DFT (PBE) gives EuNi2Ge2 (I4/mmm) a crystal density of 8.00 g/cm³, a decomposition energy (negative if stable) of -36 meV per atom, a cohesive energy of 4.38 eV per atom and a total DOS at the Fermi energy of 0.99 per eV per atom. DFT (PBE) predicts that ζ-V4C3 has a crystal density of 5.80 g/cm³, a decomposition energy (negative if stable) of 63 meV per atom, a cohesive energy of 6.93 eV per atom and a total DOS at the Fermi energy of 0.44 per eV per atom.